{"compound": "O DB (two Hf backbonds) + H near the a-HfO2/ML-WS2 interface", "system": "1.4 Å into the amorphous HfO2 from interface 2", "method": "HSE06+D3(BJ)", "remark": "one site in one model; shallow levels aren't counted; a lower structure may be missing", "stable charge across the gap of monolayer WS2 [e]": 0.00}